At the rev-vdW-DF2 level, the band of the Si-O stretch of OH bonded to Hf and Si (one mode per cell) at the reacting site after the step O-H* + HfCl4 → O-HfCl3* + HCl on α-cristobalite SiO$_{2}$(101) slab bearing 4.9 single silanols (≡Si-OH) per square nanometer of surface (lateral cell size 1.6 nm²) (remark: not checked against measurements; the product may have lower forms; less sure, as it couples to atoms that were held) shows an infrared intensity (per cell, field normal to the surface) of 31 km/mol.
At the GGA-PBEsol level, the band of the bend of SiH bonded to three Si (the lower in wavenumber of 2 such; one mode per cell) at the reacting site after the step BH3(g) → BH2* + H* (at neighbouring atoms of two dimers in one row (bare Si and bare Si)) on otherwise hydrogen-saturated 2×1 silicon (001) surface (lateral cell size 2.4 nm²) (remark: not checked against measurements; the product may have lower forms) shows an infrared intensity (per cell, field normal to the surface) of 0.1 km/mol.